According to LDA, h-BN-like GaN with 16.7% Lu substitution on the cation sublattice, layers constrained to be planar (epitaxially strained to the (0001) plane of the wurtzite phase at +2% biaxial strain, single Ga$_{40}$Lu$_8$N$_{48}$ SQS) (remark: not checked against measurements) has an energy relative to the wurtzite film of 352.1 meV per formula unit. According to GGA-PBEsol, the v$_\text{O}$-Cl$_\text{O}$ complex in sapphire (Al$_2$O$_3$) (minimum-energy geometry along the jump path) (remark: a rival form or path lies close; not checked against measurements) has a relaxation volume (charge +1, Fermi level at the valence band top) of 9.4 Å³ and a relaxation volume (charge +1, Fermi level at the conduction band bottom) of 17.6 Å³. According to ωB97M-V/SMD//B3LYP-D4, the third transition state in the aqueous cleavage of the Si-N bond of Si(NHSiH3)2F-NHSiH3 (a cluster model of silicon nitride) by HF with H3O⁺ (3 further explicit waters, etchant at 1 mol/L, its parts already together, associative path; at this point: Si-O forms) has a Si-N Wiberg bond order (bond to the leaving group) of 0.77, an intrinsic atomic orbital charge on the central Si of 1.87 e, an intrinsic atomic orbital charge on the leaving N of -1.19 e and a Si-O Wiberg bond order (forming bond) of 0.08. According to PBEsol ΔSCF on r²SCAN+rVV10 geometries, a surface Ru atom (bonded to 6 Al and 4 Ru, and to Cl of the adsorbate; 0.1 Å above the adsorbate-free surface's top heavy atom; one of 2 alike) beside intact adsorbed BCl3 on pristine RuAl (110) facet (adsorbate coverage of 1.00 per nm²) (remark: its lab check passed, but had no case like this; its calibration, in a metal, may not carry over; at best metastable, as a reacted form is lower) has a core-level Ru 3d5/2 binding energy (from the Fermi level, calibrated to one measured line) of 278.71 eV. At the harmonic transition-state theory on optB88-vdW//rev-vdW-DF2 level, SiClI$_3$* dissociation to SiClI$_2$* + I* over Si-terminated TiSi(210) (lattice constants b < c < a) (remark: the same calculation in rev-vdW-DF2 missed its lab check on barriers; an adsorbate has partly split; it probably has a faster way to split) shows a log10 of the forward rate constant in s⁻¹ (200 °C) of 10.1, a log10 of the forward rate constant in s⁻¹ (300 °C) of 10.4 and a log10 of the forward rate constant in s⁻¹ (400 °C) of 10.7. At the RPBE//rev-vdW-DF2 level, CH3C(O)CHC(CH2)O adsorbed on Si-terminated MnP-type RhSi(011) (axes b < a < c) (remark: the same calculation in rev-vdW-DF2 missed its lab check) shows a formation energy (against CH4(g), H2O(g) and H2(g)) of 5.96 eV. At the r²SCAN level, an O atom (bonded to 2 Ga and 2 Zn; to 1 Ga and 3 Zn without the defect; 3.84 Å from the defect) at interstitial H (charge +1; as a hydroxyl; nearest metals Zn at 2.3 Å, Ga at 2.5 Å, In at 2.7 Å, Zn at 2.8 Å and Ga at 3.0 Å) in amorphous In-Ga-Zn oxide (In:Ga:Zn = 1:2:1) (remark: not checked against measurements; a learned potential made the glass; includes a lasting rearrangement of the glass; without the cell's charged background, about 0.2 eV higher per unit of positive charge; with the core hole its sign may differ) shows an initial-state O 1s binding-energy shift (relative to its element's mean in the defect-free film) of 0.22 eV and an initial-state O 1s binding-energy shift (relative to the same atom without the defect) of 0.59 eV. According to r²SCAN+rVV10, La,F-codoped t-ZrO$_2$ (P42/nmc) with 3.12% La on the cation sublattice and 1.56% F on the anion sublattice (fully relaxed, single Zr$_{31}$LaO$_{63}$F SQS) has an effective coordination number of F of 2.9 and a mean bond length of F of 2.228 Å. According to harmonic transition-state theory on r²SCAN+rVV10//rev-vdW-DF2, the reaction [CH3][N]1[Si]2[N]([CH3])[C]12[CH3]* → cyclo[C(CH3)N(CH3)SiN(CH3)]* on Ir(111) (remark: the same calculation in rev-vdW-DF2 missed its lab check on barriers; an earlier saddle may be higher; further bonds break past the saddle) has a log10 of the forward rate constant in s⁻¹ (200 °C) of -1.8, a log10 of the forward rate constant in s⁻¹ (300 °C) of 0.0, a log10 of the forward rate constant in s⁻¹ (400 °C) of 1.4 and a log10 of the backward rate constant in s⁻¹ (300 °C) of 7.2. According to r²SCAN on HSE06 geometries, the v$_\text{O}$-C$_\text{O}$ complex in monoclinic ZrO$_2$ [P2$_1$/c, #14] (charge +1, spin 1/2, on the O site with 4 Zr at a mean 2.21 Å and the O site with 3 Zr at a mean 2.09 Å, about C1 symmetry, nucleus: C with 4 Zr at 2.14 to 2.39 Å, part of the defect and with the most spin) (remark: this charge is never the stable one) has a net spin on the atom (in its Voronoi cell) of 0.679 electrons. According to LC-ωPBE-D3(BJ)/SMD//B3LYP-D4 with no outer waters, the aqueous conversion of [MoO2(OH)2(H2O)] (distorted trigonal bipyramidal, singlet) to [MoO2(OH)2] (tetrahedral, singlet) (reaction balanced with liquid water) (remark: not checked against measurements) has a standard Gibbs energy change at 25 °C of -9.4 kJ/mol. According to DLPNO-CCSD(T)/CBS//B3LYP-D4 plus ωB97M-V/SMD solvation, the aqueous GeH(OH)$_2$-SiH$_3$ + OH⁻ reaction (Ge–Si cleavage, SiGe cluster model) (associative pathway, 3 additional explicit waters, etchant concentration 1 mol/L) (remark: this method missed its lab check; ωB97M-V's barriers for Ge and SiGe are far above those from measured etch rates) has a Gibbs energy barrier at 25 °C (largest rise from the reactants or any minimum reached first) of 87.8 kJ/mol and a log10 of the Eyring rate per bond in s⁻¹ (25 °C, 1 mol/L of etchant) of -2.6. At the GGA-PBEsol level, Mn migration in bulk fcc Cu (remark: the same calculation in r2SCAN missed its lab check) shows a migration barrier of the pair of substitutional Mn and a vacancy on Cu sites of 0.78 eV. According to HSE06, cerium-doped Hf$_{0.5}$Zr$_{0.5}$O$_2$ in the polar Pca2_1 phase, Ce on 3.12% of cation sites (fully relaxed, single Zr$_{16}$Hf$_{15}$CeO$_{64}$ SQS) (remark: not checked against measurements) has a mean optical permittivity of 4.59. At the GGA-PBEsol level, P42/nmc tetragonal ZrO$_2$:N (3.12% of anion sites) with charge-compensating V_O (1.56% of O sites) (constrained to polar-phase (001) (ε$_{biaxial}$ = +2%), own most stable orientation, Zr$_{32}$O$_{61}$N$_2$ per cell) (remark: not checked against measurements; the tetragonal cell is distorted, and is tetragonal only on average) shows a mean optical permittivity of 5.32. According to r²SCAN with spin–orbit coupling, tetragonal Nb$_5$Sb$_4$ [I4/m, #87] (crystal structure from r2SCAN) has a ballistic conductance per area (across the (001) plane) of 0.327 ×10¹⁵ S/m², a ballistic conductance per area (across the (100) plane) of 0.267 ×10¹⁵ S/m², a ballistic conductance per area (across the (110) plane) of 0.245 ×10¹⁵ S/m², a ballistic conductance per area (across the (101) plane) of 0.321 ×10¹⁵ S/m² and a ballistic conductance per area (across the (111) plane) of 0.316 ×10¹⁵ S/m².